Task: estimate the r2SCAN+U result for Sr6FeRu2O12 [C2/m].
Answer: Sr 4d partial density of states at the Fermi level per eV per Sr atom 0.047, Fe 3d partial density of states at the Fermi level per eV per Fe atom 0.096, Ru 4d partial density of states at the Fermi level per eV per Ru atom 1.59 and O 2p partial density of states at the Fermi level per eV per O atom 0.13

Q: What does r²SCAN give for TiMnRh2 [Fm-3m]?
A: The Ti 3d partial density of states at the Fermi level per eV per Ti atom is 0.50, the Mn 3d partial density of states at the Fermi level per eV per Mn atom is 0.089 and the Rh 4d partial density of states at the Fermi level per eV per Rh atom is 0.18.

Task: estimate the r²SCAN result for orthorhombic La5Co6 [Cmmm, orthorhombic].
Answer: La 5d partial density of states at the Fermi level per eV per La atom 0.35, La 4f partial density of states at the Fermi level per eV per La atom 0.033 and Co 3d partial density of states at the Fermi level per eV per Co atom 0.28

Q: What does r²SCAN give for orthorhombic Y3Pt2Sn3 [Cmcm, orthorhombic]?
A: The Y 4d partial density of states at the Fermi level per eV per Y atom is 0.42, the Pt 5d partial density of states at the Fermi level per eV per Pt atom is 0.14, the Sn 5s partial density of states at the Fermi level per eV per Sn atom is 0.018 and the Sn 5p partial density of states at the Fermi level per eV per Sn atom is 0.18.